First-principles data

bare Ru(0001), reaction Ru(EtCp)2 → C14H17Ru* + H* (by C-H scission; Ru(EtCp)2 = bis(ethylcyclopentadienyl)ruthenium) at a full inhibitor layer of HCOOH (bound by HCOOH → CHO2* + ½ H2; 7.6 per nm²), 1.57 nm² cell, gas at 10 Pa
functional: transition-state theory on r²SCAN+rVV10
remark: not checked against measurements; from a constrained structure, not a true saddle; the final products' energy is unknown; with estimated vibrations
lg(r_net / s⁻¹) per site, competing pathways excluded, T = 150 °C: -27.7
lg(r_net / s⁻¹) per site, competing pathways excluded, T = 250 °C: -22.7
lg(r_net / s⁻¹) per site, competing pathways excluded, T = 350 °C: -19.3

amorphous SiO2 with 4.1 OH per nm², reaction O-H* + HfCp(NMe2)3 → O-Hf(C5H5)(NMe2)2* + HNMe2 (HfCp(NMe2)3 = (cyclopentadienyl)tris(dimethylamido)hafnium) at a full inhibitor layer of butylphosphonic acid (bound by BuPO3H2 + OH* → PC4H10O3* + H2O; 3.4 per nm²), 1.45 nm² cell, gas at 10 Pa
functional: transition-state theory on optB88-vdW//r²SCAN+rVV10
remark: not checked against measurements; from a constrained structure, not a true saddle; one patch of a glass that a learned potential made; the separated products may be too high; the slab has a lower form; the true top may be higher; with estimated vibrations
lg(r_net / s⁻¹) per site, competing pathways excluded, T = 150 °C: -23.0
lg(r_net / s⁻¹) per site, competing pathways excluded, T = 250 °C: -19.6
lg(r_net / s⁻¹) per site, competing pathways excluded, T = 350 °C: -17.3

bare W(110), reaction [C2H6N]* + Hf(MeCp)2Me(OMe) → Me* + [C2H6N]Hf(MeCp)2(OMe) (Hf(MeCp)2Me(OMe) = methoxo(methyl)bis(methylcyclopentadienyl)hafnium) at a full inhibitor layer of bis(dimethylamino)dimethylsilane (bound by SiMe2(NMe2)2 → SiC4H12N* + C2H6N*; 1.3 per nm²), 1.48 nm² cell, gas at 10 Pa
functional: transition-state theory on rev-vdW-DF2//r²SCAN+rVV10
remark: not checked against measurements; from a constrained structure, not a true saddle; the final products' energy is unknown; with estimated vibrations
lg(r_net / s⁻¹) per site, competing pathways excluded, T = 150 °C: -27.9
lg(r_net / s⁻¹) per site, competing pathways excluded, T = 250 °C: -23.5
lg(r_net / s⁻¹) per site, competing pathways excluded, T = 350 °C: -20.6

amorphous Al2O3 with 7.2 OH per nm², reaction C2H2N3* + H2 → triazole + H* at a full inhibitor layer of 1,2,4-triazole (bound by triazole + OH* → C2H2N3* + H2O; 2.7 per nm²), 1.11 nm² cell, gas at 10 Pa
functional: transition-state theory on rev-vdW-DF2//r²SCAN+rVV10
remark: r2SCAN+rVV10 missed its lab check on layers' densities and losses; one patch of a glass that a learned potential made; the slab has a lower form
lg(r_net / s⁻¹) per site, competing pathways excluded, T = 150 °C: -28.0
lg(r_net / s⁻¹) per site, competing pathways excluded, T = 250 °C: -22.1
lg(r_net / s⁻¹) per site, competing pathways excluded, T = 350 °C: -18.1
lg(r_net / s⁻¹) per site, competing pathways excluded, T = 450 °C: -15.3